{"compound": "gaseous BH2N(C(CH3)(NCH(CH3)2))(CH(CH3)2)", "system": "10 Pa diluted in 100 Pa N2", "method": "unimolecular rate theory on ωB97M-V//PBE0-D3(BJ)", "remark": "this method missed its lab check on main-group rates; faster routes may be missing", "log10 of an upper bound on the total one-step unimolecular decomposition rate in s⁻¹ (300 °C)": -2.7, "log10 of an upper bound on the total one-step unimolecular decomposition rate in s⁻¹ (400 °C)": 0.5}
{"compound": "gaseous CHCCHCCO", "system": "10 Pa diluted in 100 Pa N2", "method": "unimolecular rate theory on ωB97M-V//PBE0-D3(BJ)", "remark": "this method missed its lab check on main-group rates; faster routes may be missing", "log10 of an upper bound on the total one-step unimolecular decomposition rate in s⁻¹ (100 °C)": -31.9, "log10 of an upper bound on the total one-step unimolecular decomposition rate in s⁻¹ (200 °C)": -21.7, "log10 of an upper bound on the total one-step unimolecular decomposition rate in s⁻¹ (300 °C)": -14.9, "log10 of an upper bound on the total one-step unimolecular decomposition rate in s⁻¹ (400 °C)": -10.2, "temperature at which an upper bound on the total one-step unimolecular decomposition rate reaches 0.01 s⁻¹ [°C]": 695}